crystal & symmetry & functional & lattice constant a [Å] & unit-cell edge length c [Å] & density [g cm⁻³] & mean nearest-neighbour distance [Å] & minimum distance between any two atoms [Å] & experiment \\
\hline
tetragonal PbSn$_4$S$_5$ & #79 & HSE & 9.262 & 5.906 & 5.521 & 2.735 & 2.690 & PbSn4S5 (montesite): density = 5.66 g/cm³ (natural, massive; species status uncertain) \\